{"formula": "ordered HgSe0.5Te0.5", "sg": "R-3m", "xc": "LDA", "V/N [Å3/atom]": 24}
{"formula": "Cu2NiTe3", "sg": "P-6m2", "xc": "PBEsol", "max. atomic spin moment ms [Bohr magnetons]": 0.000}
{"formula": "Ru2Ni", "sg": "P-62m", "xc": "PET-OMat-S (machine-learned potential)", "remark": "without LO-TO splitting", "highest Γ-point phonon frequency [cm-1]": 261}
{"formula": "BeIBr", "sg": "Ima2", "case": "-3.6% biaxial strain in the (001) plane", "xc": "PBE+D3(BJ)", "V/N [Å3/atom]": 29}
{"formula": "NiCu7In4", "sg": "P-3m1", "case": "at 12 GPa", "xc": "PET-OMat-S (machine-learned potential)", "V/N [Å3/atom]": 14}
{"formula": "Ge2BiSb3Te8", "sg": "Pm", "xc": "r2SCAN", "calculated band gap [eV]": 0.0}
{"formula": "H2CuSiO4", "sg": "Pm", "xc": "PBEsol", "magnetization M [μB/atom]": 0.1}
{"formula": "ordered LiCl0.5I0.5", "sg": "R-3m", "xc": "PET-OMat-S (machine-learned potential)", "V/N [Å3/atom]": 22}
{"formula": "B2 W0.5Mo0.5", "xc": "AM05", "DOS near EF (about ±0.2 eV) [states/eV per atom]": 0.525, "average band velocity magnitude at EF [10⁵ m/s]": 6.243}
{"formula": "In5AlAs6", "sg": "P-4m2", "case": "at 6 GPa", "xc": "PBEsol", "me* [m₀]": 0.03}
{"formula": "CaGaGeH", "sg": "P3m1", "case": "+1% isotropic strain within the (0001) plane", "xc": "PBE", "remark": "doubtful", "⟨dNN⟩ [Å]": 2.113}
{"formula": "L12 MnNi3", "sg": "Pm-3m", "case": "-2.25% isotropic strain within the (001) plane", "xc": "LDA", "magnetization M [μB/atom]": 1.2, "lab value": "unstrained MnNi3 (Cu3Au type, Pm-3m): saturation moment per atom = 1.1 μB (0 K, ordered state)"}